First-principles data

We ran DFT-r2SCAN on monoclinic CaY<sub>2</sub>Ni<sub>4</sub>Al<sub>2</sub> [C2/m, no. 12] and found that its product of resistivity and electron mean free path along the least favourable axis is 27.7 ×10⁻¹⁶ Ω m².

When Al2Au2Tb [#129] is calculated with DFT-r2SCAN, the product of resistivity and electron mean free path along the least favourable axis is 18.2 ×10⁻¹⁶ Ω m².

When B6DyNi12 [#166] is calculated with DFT-r2SCAN, the product of resistivity and electron mean free path along the least favourable axis is 14.8 ×10⁻¹⁶ Ω m².

We ran DFT-r2SCAN on FeIrZn [Imm2] and found that its product of resistivity and electron mean free path along the least favourable axis is 12.3 ×10⁻¹⁶ Ω m² and its degree of spin polarization of the current is 52 %.